Computed values

La5Rh2Au5 in C2/m
functional: r2SCAN
CIE 1976 lightness: 77
CIELAB red-green coordinate a*: -1
yellowness (b*): 3
chroma (C*_ab): 3

Mn6 Pt1 Ru1 in P4/mmm, No. 123
functional: r2SCAN
CIE 1976 lightness: 81
CIELAB red-green coordinate a*: -1
yellowness (b*): 3
chroma (C*_ab): 3

Ca1 Mg1 Pt1 in Pnma, No. 62
functional: r2SCAN
CIE 1976 lightness: 84
CIELAB red-green coordinate a*: -5
yellowness (b*): 12
chroma (C*_ab): 13

CoIrP in F-43m
functional: r2SCAN
CIE 1976 lightness: 79
CIELAB red-green coordinate a*: -1
yellowness (b*): 12
chroma (C*_ab): 12

Mg1 Mn1 Ni4 in F-43m, No. 216
functional: r2SCAN
CIE 1976 lightness: 82
CIELAB red-green coordinate a*: 3
yellowness (b*): 4
chroma (C*_ab): 5

Ga3 Ni2 Pd1 Sc3 in P-62m, No. 189
functional: r2SCAN
CIE 1976 lightness: 79
CIELAB red-green coordinate a*: -7
yellowness (b*): 5
chroma (C*_ab): 9

Ru1 Sb1 Sc1 in Pnma, No. 62
functional: r2SCAN
CIE 1976 lightness: 75
CIELAB red-green coordinate a*: 2
yellowness (b*): 2
chroma (C*_ab): 3

Mg14AlSn in Amm2
functional: r2SCAN
CIE 1976 lightness: 95
CIELAB red-green coordinate a*: 0.00
yellowness (b*): 0.00
chroma (C*_ab): 0.00

Ir1 Sn1 Y3 in Cmcm, No. 63
functional: r2SCAN
CIE 1976 lightness: 76
CIELAB red-green coordinate a*: -2
yellowness (b*): 7
chroma (C*_ab): 7

La4 Mg3 Sn1 in R-3m, No. 166
functional: r2SCAN
CIE 1976 lightness: 79
CIELAB red-green coordinate a*: 0.00
yellowness (b*): -1
chroma (C*_ab): 1

Ge2 Pd8 Sn1 in C2/m, No. 12
functional: r2SCAN
CIE 1976 lightness: 79
CIELAB red-green coordinate a*: 0.00
yellowness (b*): 5
chroma (C*_ab): 5

Pd3Zn4 in Immm
functional: r2SCAN
CIE 1976 lightness: 82
CIELAB red-green coordinate a*: 0.00
yellowness (b*): 6
chroma (C*_ab): 6